r2SCAN run on manganese at the coincidence-lattice interface of ruthenium (0001) with the nitrogen-terminated (111) face of TiN, most stable site, one solute atom per 1.01 nm², matched at 16:13 surface cells, rotated by 13.9°, TiN strained by 0.3% and 0.3% (remark: an idealized interface, with no sites tried inside the TiN) finished: nearest N neighbor distance of the Mn solute = 2.14 Å, nearest Ru neighbor distance of the Mn solute = 2.68 Å, nearest Ti neighbor distance of the Mn solute = 2.91 Å, atoms-in-molecules (AIM) charge of the Mn solute atom = 1.00 e, atomic magnetic moment of the Mn solute, Hirshfeld partitioning = 3.63 μ_B, volume of the Voronoi polyhedron around the Mn solute = 12.7 Å^3